Simulation summary

- Hg2SrF6 (space group P-6): r²SCAN+rVV10 magnetic moment per atom 0.0 μ_B/atom
- FeUSi (space group Pnma): r²SCAN magnetic moment per atom 0.0 μ_B/atom
- ordered MnAs0.5P0.5 (space group P-6m2): r²SCAN magnetic moment per atom 0.0 μ_B/atom
- CdAgPd2 (space group I4/mmm): r²SCAN magnetic moment per atom 0.0 μ_B/atom
- LiTeOF5 (space group C2/m): r²SCAN+D4 magnetic moment per atom 0.0 μ_B/atom
- Ta2CaTl2O7 (space group C2/m): r²SCAN+rVV10 magnetic moment per atom 0.0 μ_B/atom
- TaHf2BiO8 (space group P2): r²SCAN magnetic moment per atom 0.0 μ_B/atom
- Zn3MoN4 (space group Pmn21): HSE magnetic moment per atom 0.0 μ_B/atom
- Ga4Ni7Mn4 (space group P-43m): r²SCAN magnetic moment per atom 1.2 μ_B/atom
- CsSbO2 (space group C2/c): r²SCAN magnetic moment per atom 0.0 μ_B/atom
- Sn2Ca (space group Cmcm): r²SCAN magnetic moment per atom 0.0 μ_B/atom
- Tc3ReZrHf (space group R3m): r²SCAN magnetic moment per atom 0.0 μ_B/atom
- MoLi2O2F (space group Cmc2_1): r²SCAN+U magnetic moment per atom 0.0 μ_B/atom
- IrThB (space group P2_12_12_1): r²SCAN magnetic moment per atom 0.0 μ_B/atom
- TiFeSr2O6 (space group P4/mmm): r²SCAN+U magnetic moment per atom 0.4 μ_B/atom
- NbInNa2O2 (space group P-6m2): r²SCAN magnetic moment per atom 0.0 μ_B/atom
- ZrHfScCl7 (space group C2): r²SCAN+rVV10 magnetic moment per atom 0.0 μ_B/atom
- Pt2La5Te (space group I4/mcm): GGA-PBE magnetic moment per atom 0.0 μ_B/atom
- GdNaRb2Cl6 (space group Fm-3m): r²SCAN+rVV10 (remark: the magnetic order is undecided) magnetic moment per atom 0.7 μ_B/atom
- BeMgF4 (space group I4_1/amd): PBE0 magnetic moment per atom 0.0 μ_B/atom
- Li2AuAs (space group C2/c): HSEsol magnetic moment per atom 0.0 μ_B/atom
- FeGdPO (space group P4/nmm): r²SCAN magnetic moment per atom 0.0 μ_B/atom
- Co2La2O5 (space group Ima2): r²SCAN magnetic moment per atom 0.0 μ_B/atom
- TcV3Lu4O14 (space group R-3m): r²SCAN+U magnetic moment per atom 0.3 μ_B/atom